Formula; Case; Method; Remark; Initial-state contribution to the Ge 2p XPS binding-energy shift from the pristine crystal, averaged over 2 atoms 2.6 Å from the defect centre [eV]; Initial-state shift in Ge 2p core-electron binding energy (ΔCEBE) from its perfect-crystal value, for a single atom 2.7 Å from the defect center [eV]; Initial-state shift in Ge 2p core-electron binding energy (ΔCEBE) from its perfect-crystal value, for a single atom 2.8 Å from the defect center [eV]; Initial-state contribution to the Ge 2p XPS binding-energy shift from the pristine crystal, averaged over 3 atoms 3.9 Å from the defect centre [eV]; Initial-state contribution to the Ge 2p XPS binding-energy shift from the pristine crystal, averaged over 4 atoms 4.0 Å from the defect centre [eV]; Initial-state contribution to the Ge 2p XPS binding-energy shift from the pristine crystal, averaged over 3 atoms 4.4 Å from the defect centre [eV]
Ge; F–Si complex (F_i–Si_Ge), at the measured lattice, charge +1; r2SCAN; "such values missed their lab check; one k-point can split like atoms by about 0.3 eV"; 0.08; 0.09; 1.06; 0.24; 0.26; 0.13